With ωB97M-V//ωB97X-D3(BJ), we obtain for gaseous SbHBr (name: bromohydridoantimony) an antimony 5p content of the orbital vacated by vertical electron removal of 85 %, a bromine 4p content of the orbital vacated by vertical electron removal of 14 % and an RMS radius of the vertically ionized orbital of 1.8 Å.
Calculations on gaseous SbClBr (name: bromochloroantimony) with ωB97M-V//ωB97X-D3(BJ) yield an antimony 5p content of the orbital vacated by vertical electron removal of 77 %, a bromine 4p content of the orbital vacated by vertical electron removal of 12 %, a chlorine 3p content of the orbital vacated by vertical electron removal of 9 % and an RMS radius of the vertically ionized orbital of 1.9 Å.
With ωB97M-V//ωB97X-D3(BJ), we obtain for gaseous SbS (name: antimony monosulfide) an antimony 5p content of the orbital vacated by vertical electron removal of 69 %, a sulfur 3p content of the orbital vacated by vertical electron removal of 30 % and an RMS radius of the vertically ionized orbital of 1.9 Å.
Calculations on gaseous Sb(OH)2 (name: dihydroxoantimony) with ωB97M-V//ωB97X-D3(BJ) yield an antimony 5p content of the orbital vacated by vertical electron removal of 84 %, an oxygen 2p content of the orbital vacated by vertical electron removal of 12 % and an RMS radius of the vertically ionized orbital of 1.7 Å.